Calculated properties

crystal  system  functional  remark  base-10 logarithm of the uptake rate on Mo(110) relative to SiO<sub>2</sub> at 150 °C  base-10 logarithm of the uptake rate on Mo(110) relative to SiO<sub>2</sub> at 250 °C  base-10 logarithm of the uptake rate on Mo(110) relative to SiO<sub>2</sub> at 350 °C
bare Mo(110) surface relative to amorphous SiO<sub>2</sub> with 4.1 OH nm⁻²  initial uptake of Mo(CO)6 after the inhibitor 2,2,6,6-tetramethyl-3,5-heptanedione (enol) (100 Pa; a full layer wherever it stays), 10 Pa precursor partial pressure  transition-state theory on r2SCAN+rVV10 (no better than guessing on published processes)  this method missed its lab check on sticking probabilities; first steps on ideal surfaces, not a film's selectivity; one patch of a glass that a learned potential made; the slab has a lower form; this approach missed its lab check on selectivity; uptake on Mo(110) is rough; uptake on SiO2 is rough  9.0  14.9  12.3